Computed values

InGaZnO₄ in the amorphous state, O atom (bonded to 2 In and 1 Ga; 2.71 Å from the defect) at an O vacancy (charge +2; the missing O was bonded to 2 In and 1 Zn; nearest metals In at 2.2 Å, Ga at 2.4 Å, Zn at 2.7 Å, Ga at 3.0 Å and In at 3.0 Å) by HSE06 on r²SCAN geometries (remark: such values missed their lab check; a learned potential made the glass) => oxygen-17 quadrupolar coupling C_Q 4.69 MHz